Computed values

the aqueous cleavage of the Si-O bond of Si(OSiH3)2(OH)-OH (a cluster model of SiO2) by OH⁻, 3 further explicit waters, etchant at 1 mol/L, associative path by ωB97M-V/C-PCM//B3LYP-D4 (remark: this method missed its lab check) -> maximum Gibbs energy rise from the reactants or any minimum to a later transition state at 25 °C 53.4 kJ/mol, log10(k_Eyring/s⁻¹) per bond at 25 °C with 1 mol/L etchant 3.4
rupture of the silicon–carbon bond of the low-k organosilicate model compound Si(CH3)(OH)2-CH3 by HF in an aqueous medium, 3 further explicit waters, etchant at 1 mol/L, a second alternative to the lowest path found, direct path with no adduct by LC-ωPBE-D3(BJ)/SMD//B3LYP-D4 (remark: this method missed its lab check) -> maximum Gibbs energy rise from the reactants or any minimum to a later transition state at 25 °C 171.7 kJ/mol